Simulation summary

Within harmonic transition-state theory on rev-vdW-DF2, the dissociation of adsorbed CH3OH into adsorbed CH3O and H on O-precovered Ir(111) (9.7 O atoms per nm²) (1.03 nm² surface supercell) (remark: this method missed its lab check on clean surfaces' barriers; the barrier may be too high, as the path starts above the reactants' lowest state; the layer rearranges into a higher form than its reference, and a lower one may exist; the search may have missed a lower arrangement of the layer) is found to have a log10(reaction probability per collision from the gas) at 300 °C, site blocking by the layer ignored of -9.9.
the dissociation of adsorbed (CH3)3CNH2 into adsorbed CH3C(CH2)(CH3)NH2 and H on O-precovered Ru(0001) (9.8 O atoms per nm²) (1.02 nm² surface supercell) was studied in harmonic transition-state theory on rev-vdW-DF2 (remark: this method missed its lab check on clean surfaces' barriers; any barrier to entering the layer is left out; may be too fast, as any rise to the separated fragments isn't counted), where its log10(reaction probability per collision from the gas) at 300 °C, site blocking by the layer ignored equals 0.0.
Within harmonic transition-state theory on r2SCAN+rVV10//rev-vdW-DF2, the reaction Si2H6* → 2 SiH3* on Ni/Si-terminated NiSi(111) precovered with 1.9 Me-amd per nm² (1.54 nm² cell, Me-amd: N,N'-dimethylacetamidinate) (remark: the same calculation in rev-vdW-DF2 missed its lab check on clean surfaces' barriers; the search may have missed a lower arrangement of the layer; the barrier may be far too high, as the top wasn't joined to the reactant; getting through the layer probably has a higher barrier; no saddle, as the path falls straight to the products) is found to have a log10(reaction probability per collision from the gas) at 300 °C, site blocking by the layer ignored of -3.0.
Within harmonic transition-state theory on rev-vdW-DF2, the dissociation of adsorbed RhCl(PF3)2 into adsorbed Rh(PF3)2 and Cl on O-precovered Rh(211) (7.9 O atoms per nm²) (1.78 nm² surface supercell) (remark: this method missed its lab check on clean surfaces' barriers; the barrier may be far too high, as the path may not begin at the reactant's lowest pose; the saddle has no imaginary mode on a rigid slab; the layer rearranges into a higher form than its reference, and a lower one may exist; may be too fast, as any rise to the separated fragments isn't counted) is found to have a log10(reaction probability per collision from the gas) at 300 °C, site blocking by the layer ignored of 0.0.
Within harmonic transition-state theory on rev-vdW-DF2, the reaction Co(acac)2* → Co(acac)* + acac* on Si-terminated CoSi2(111) precovered with 2.7 acac per nm² (1.49 nm² cell, acac: acetylacetonate) (remark: this method missed its lab check on clean surfaces' barriers; the barrier may be far too high, as the path may not begin at the reactant's lowest pose; the layer rearranges into a higher form than its reference, and a lower one may exist; the search may have missed a lower arrangement of the layer; may be too fast, as any rise to the separated fragments isn't counted) is found to have a log10(reaction probability per collision from the gas) at 300 °C, site blocking by the layer ignored of -14.8.
the reaction Si2Cl6* → SiCl2SiCl3* + Cl* on Si-terminated Mo3Si(110) precovered with 14.8 F per nm² (1.35 nm² cell) was studied in harmonic transition-state theory on RPBE//rev-vdW-DF2 (remark: the layer has a lower arrangement that the search missed; the surface itself rearranges; counts from the reactant's rearranged layer; the top may be too high, as its layer is in a higher form than the reactant's; may include a further rebuilding of the surface; a lower path may have been missed; may be too fast, as any rise to the separated fragments isn't counted), where its log10(reaction probability per collision from the gas) at 300 °C, site blocking by the layer ignored equals -43.7.
Within harmonic transition-state theory on RPBE//rev-vdW-DF2, the elementary step SiH3N(CH3)2* → N(CH3)2* + SiH3* on CoSi(100) (Co/Si termination) precovered with 4.3 PF3 per nm² (1.17 nm² surface supercell) (remark: only an estimate, as no saddle converged; may be too fast, as any rise to the separated fragments isn't counted) is found to have a log10(reaction probability per collision from the gas) at 300 °C, site blocking by the layer ignored of -35.8.
the reaction (CH3)2NNH2* → N(CH3)2* + NH2* on Mo(110) precovered with 5.3 I per nm² (1.12 nm² cell) was studied in harmonic transition-state theory on optB88-vdW//rev-vdW-DF2 (remark: the same calculation in rev-vdW-DF2 missed its lab check on clean surfaces' barriers; the barrier may be too high, as the path starts above the reactants' lowest state; the layer rearranges into a higher form than its reference, and a lower one may exist; any barrier to entering the layer is left out; may be too fast, as any rise to the separated fragments isn't counted), where its log10(reaction probability per collision from the gas) at 300 °C, site blocking by the layer ignored equals -3.3.